At the r2SCAN level, F diffusing interstitially in tungsten carbide [No. 187] (via kick-out of C by F, at the rate-limiting saddle point for 3D diffusion, F coordinated by 4 W and 3 C, host C off-lattice) shows a shortest fluorine-tungsten distance of 1.92 Å, a shortest fluorine-carbon distance of 1.97 Å, an off-centre distance of fluorine from the closest ideal carbon site (vacated) of 1.22 Å and a jump length λ of the fluorine atom of 2.05 Å.